DFT results

Within MS-PBEl, Se_O (site 1 of 3) in keatite (silicon(IV) oxide) (#96) (1 in 24) is found to have a calculated maximum gap around the Fermi energy of 4.886 eV and a calculated ε(lowest unoccupied) − ε(highest occupied) of 4.886 eV. Measurements on undoped SiO2 (phase not stated) find a band gap of 9.1 eV (298 K).
A (001) film of Ni8Ga2Sb (about 11 Å thick (on the ordered crystal's own axes), with Co for the outermost Ni) was studied in DFT-r2SCAN, where its electronic DOS in a window of about ±0.2 eV centered on the Fermi energy equals 0.725 states/eV per atom, its spin polarization around the Fermi energy equals -20.61 % and its highest spin magnetic moment among all atomic sites equals 1.989 μ_B.
Cu_Ni in tetragonal HfNi2Si2 (#139) (10% Cu) was studied in DFT-HSE06, where its electronic DOS in a window of about ±0.4 eV centered on the Fermi energy equals 0.330 states/eV per atom.
Within DFT-HSE06, CuCd2AlS4 (I-4) is found to have a c44 of 36.18 GPa, a Poisson's ratio (Voigt–Reuss–Hill average) of 0.363, a longitudinal sound velocity vl (polycrystalline) of 5.285 km s⁻¹, a shear sound speed (polycrystalline) of 2.450 km s⁻¹ and a Debye temperature from elastic wave velocities of 294.1 K.